Simulation summary

monoclinic InGa$_{3}$Al$_{2}$As$_{6}$ (space group C2), (100) slab, 18.2 Å thin film
functional: DFT-LDA
ionization potential (IP): 5.25 eV

tetragonal BaSc$_{2}$As$_{2}$ (space group I4/mmm), (100) slab, 4.4 Å thin film
functional: r2SCAN meta-GGA
ionization potential (IP): 3.11 eV

orthorhombic BeZn$_{2}$Te$_{3}$ (space group Imm2), (100) slab, 6.3 Å thin film
functional: MS0
ionization potential (IP): 5.47 eV

monoclinic Al$_{2}$O$_{3}$ (space group C2/c), (010) slab, 5.7 Å thin film
functional: optB86b-vdW
ionization potential (IP): 7.16 eV

monoclinic Cs$_{3}$BP$_{2}$ (space group C2/c), (110) slab, 6.6 Å thin film
functional: DFT (PBEsol)
ionization potential (IP): 2.36 eV

trigonal SrCa$_{2}$N$_{2}$ (space group P-3m1), (11-20) slab, 5.9 Å thin film
functional: PBEsol+D3
ionization potential (IP): 2.01 eV

NaIO3 (space group Pnma), (100) surface, 6.4 Å film
functional: r²SCAN+rVV10
ionization potential (IP): 7.33 eV

trigonal Cs$_{2}$ScCoBr$_{6}$ (space group P-3m1), (10-10) slab, 19.7 Å thin film
functional: r2SCAN meta-GGA
ionization potential (IP): 3.48 eV

rhombohedral Hf$_{3}$N$_{4}$ (space group R-3m), (10-11) slab, 14.6 Å thin film
functional: HSE03
ionization potential (IP): 5.75 eV

MgCdSeTe (space group R3m), (11-20) surface, 8.8 Å film
functional: r2SCAN meta-GGA
ionization potential (IP): 5.91 eV

tetragonal CsNaHgTe$_{2}$ (space group I-4m2), (100) slab, 7.1 Å thin film
functional: HISS+SOC
ionization potential (IP): 4.46 eV

Ni2PtF8 (space group C2/m), (110) surface, 10.8 Å film
functional: r²SCAN+rVV10
remark: not the ground state
ionization potential (IP): 6.92 eV

SbSeCl (space group R-3m), sheet, 5 layers
functional: TASK
remark: doubtful
ionization potential (IP): 6.46 eV

monoclinic BeHg$_{4}$Te$_{5}$ (space group Cm), (010) slab, 6.7 Å thin film
functional: DFT (PBEsol)
ionization potential (IP): 4.98 eV

monoclinic BaWN$_{3}$ (space group C2/m), (010) slab, 3.9 Å thin film
functional: r²SCAN+D3(BJ)+SOC
ionization potential (IP): 2.82 eV

orthorhombic YWN$_{3}$ (space group Ama2), (010) slab, 21.7 Å thin film
functional: optPBE-vdW
ionization potential (IP): 4.98 eV